DFT results

compound & symmetry & system & theory & calculated bandgap energy [eV] \\
\hline
WPtNi$_2$ & #119 & (1 0 0) surface, 7.3-Å-thick slab & HSE06 hybrid DFT & 0.00 \\
Hf$_2$MoPtSi$_2$ & #26 & - & HSE06 hybrid DFT & 0.00 \\
germanium monoxide & #31 & two-dimensional (2D) nanosheet, 2L & TASK & 2.79 \\
Y$_2$Ag & #189 & - & HSE06 hybrid DFT & 0.00 \\
Ag$_2$Cu$_7$ & #148 & - & DFT-LDA & 0.00 \\
Cs$_2$K$_2$Zn$_4$Sb$_3$P & #8 & - & HSE06 hybrid DFT & 0.81 \\
In$_3$GaTe$_3$Se & - & two-dimensional (2D) nanosheet & DFT (PBEsol) & 0.94 \\
InSbSeTe$_2$ & #166 & two-dimensional (2D) nanosheet, 2L & HSE06+D3 & 0.91 \\
ScPtGe & #62 & (0 0 1) surface, 3.7-Å-thick slab & HSE06 hybrid DFT & 0.00 \\
Rb$_4$GaI$_5$ & #79 & - & DFT (PBEsol) & 3.09 \\
RhSn4 & P4/nbm & (100) surface, 12.6 Å film & HSE12 & 0.00 \\
TaNb$_{10}$ & #12 & (0 0 1) surface, 14.1-Å-thick slab & HSE06 hybrid DFT & 0.00 \\
Mn$_2$CoSb & #216 & - & r2SCAN meta-GGA & 0.00 \\
Sc$_3$Rh$_2$Al & #123 & - & HISS+SOC & 0.00 \\
calcium metagermanate perovskite & #62 & - & HSE06 hybrid DFT & 3.91 \\
Sr$_2$AgAl & #11 & - & HSE12s & 0.00 \\